Simulation summary

Crystal; Symmetry; Functional; Result
La8Ga2Al intermetallic; C2/m, No. 12; DFT (r2SCAN); "CIE L* 85; CIELAB a* -1; b* coordinate in CIELAB colour space 0.00; chroma in the CIE L*a*b* colour space 1"
BaPtGa4; Cmcm; DFT (r2SCAN); volume per atom 21.2 Å^3/atom
Zr2Ti2GeSi; P4mm, No. 99; DFT (r2SCAN); "mean Bader charge on zirconium atoms 1.31 e; mean Bader charge on titanium atoms 0.79 e; mean Bader charge on germanium atoms -2.05 e; mean Bader charge on silicon atoms -2.16 e"
HgTcO4Cl; C2/m, No. 12; r2SCAN+rVV10; "conduction-band effective mass at 7° from the a axis 2.0 m₀; m_e* at 7° from the ab-plane normal 4.8 m₀; m_e* along b 6.9 m₀"
Ru2GeP; P21/c, No. 14; DFT (r2SCAN); "electric field gradient V_zz at Ge -9.51 ×10²¹ V/m²; quadrupole asymmetry parameter for germanium 0.39; magnitude of the Ge quadrupole coupling constant 45.1 MHz; highest Ge NQR frequency 7.42 MHz; electric field gradient V_zz at P -3.42 ×10²¹ V/m²; quadrupole asymmetry parameter for phosphorus 0.63"
PtZn2 intermetallic; Cmcm, No. 63; DFT (r2SCAN); "ε′(633 nm) -9.9; imaginary permittivity ε″ at 633 nm 13"
NiCu intermetallic; R-3m, No. 166; DFT (r2SCAN); "d(log moment)/d(log volume) 1.36; B 186 GPa"
potassium lanthanum bismuth sulfide (K2LaBiS4); P2/m, No. 10; r2SCAN+rVV10; "m_e* along b 0.21 m₀; m_e* at 2° from the (100) plane normal 0.82 m₀; conduction-band effective mass at 2° from the c axis 2.8 m₀"
Tl2AsOF5; I4mm, No. 107; r2SCAN+rVV10; "ΔE_hull 30 meV/atom; energy of cohesion 3.71 eV per atom; density 6.57 g/cm^3; heat of formation with spin-orbit effects included -1.993 eV per atom"
potassium cadmium osmium oxide (K3Cd2OsO6); C2/m, No. 12; DFT (r2SCAN); CBM effective mass 1.70 m₀
Sr2PtAg intermetallic; P4/mmm, No. 123; DFT (r2SCAN); "R(450 nm) 53 %; R(550 nm) 55 %; R(633 nm) 52 %; R(650 nm) 52 %"
CdHPO3; R-3; r2SCAN shifted to the HSE06 gap; "direct absorption onset at α = 1 μm⁻¹ 6.02 eV; computed absorption edge offset above E_g 0.72 eV; direct absorption onset at α = 10 μm⁻¹ 6.62 eV; linear absorption coefficient (direct transitions, 589 nm) 0.00 per μm; ideal solar cell efficiency for a 0.5 μm thick absorber with direct absorption only 0.0 %"